r²SCAN+rVV10 gives SiH3(NEt2) adsorbed on bare Ge(100), with buckled dimers (p(2×2)) (coverage 0.78 per nm², intact) a shortest bond from adsorbate N to surface Ge of 2.14 Å, a largest-magnitude change in Si-N bond length on adsorption (signed) of 0.109 Å, a largest-magnitude change in C-N bond length on adsorption (signed) of 0.040 Å and a largest-magnitude change in Si-H bond length on adsorption (signed) of -0.016 Å.